Formula & Symmetry & Case & Method & Remark & Result \\
\hline
AgGaSe₄Zn₂ & I-42m & uniaxial [110] strain of +1.2% & DFT (r2SCAN) & without LO-TO splitting & top zone-centre optical mode 248 cm^-1 \\
KNaYScS4 & P2/m & - & SOGGA & - & mean electronic dielectric constant ε∞ 5.562; isotropically averaged refractive index n(λ → ∞) 2.358 \\
Ta3W & Cmcm & - & PET-OMat-S (machine-learned potential) & - & atomic volume 17.7 Å³ per atom \\
Ga₄LaMg₂Ni₄Y & C2/m & - & DFT (r2SCAN) & - & atomic volume 17.3 Å³ per atom \\